crystal	symmetry	case	theory	result
potassium tin oxide K$_2$Sn$_2$O$_3$	#199	start: r²SCAN	GW (G0W0@r²SCAN)	calculated band gap 2.6 eV
Ni$_5$PdAl$_2$ intermetallic	#123	-	r2SCAN	maximum on-site magnetic moment 0.40 Bohr magnetons; magnetization 0.22 T; magnitude of the spin polarization at the Fermi level 63 %; energy gain of the FM state over the most stable alternative spin configuration 17 meV per magnetic atom
HfNa$_8$Si$_6$O$_{18}$	#166	-	r2SCAN	volume 12 Å^3/atom
zinc metagermanate ilmenite	-	-	r²SCAN+U, scaled to measurement	r2SCAN+U-derived photon energy of Mn(II) emission 1.91 eV